Calculated properties

low-density amorphous InGaZnO4 (4.75 g/cm³), Zn atom (bonded to 4 O; 2.88 Å from the defect) at interstitial H (charge -1; as H on metal; nearest metals In at 1.9 Å, In at 2.1 Å, In at 2.8 Å, In at 2.8 Å and Zn at 2.9 Å) / r²SCAN (remark: such values missed their lab check; a learned potential made the glass; the structure isn't a minimum in HSE06; usually not the lowest form at this charge) / zinc-67 quadrupolar coupling C_Q: 29.1 MHz / quadrupole asymmetry parameter η: 0.35